DFT results

[DFT-LDA] MgZn2Se3 (P3m1, no. 156): atomic volume = 22.7 A^3/atom
[BLYP] Zr2PtAl3 (P3m1): atomic volume = 19.5 A^3/atom
[PET-OMAD-S (machine-learned potential)] CuAlSnSe4 (I-4, no. 82), -1% (001) biaxial strain: atomic volume = 23.9 A^3/atom
[PET-OMAD-S+D3(BJ) (machine-learned potential)] Cu2InGaSe4 (I-4): atomic volume = 22.0 A^3/atom
[r2SCAN meta-GGA] TiTaInC (P-6m2): atomic volume = 15.1 A^3/atom
[DFT-LDA] ordered Zr0.25Ti0.75Te2 (R-3m, no. 166): atomic volume = 26.5 A^3/atom
[r2SCAN meta-GGA] RbBiO2 (C2/c): atomic volume = 21.4 A^3/atom
[r2SCAN meta-GGA] Cs4Cu3Ag (Pmm2, no. 25): atomic volume = 39.9 A^3/atom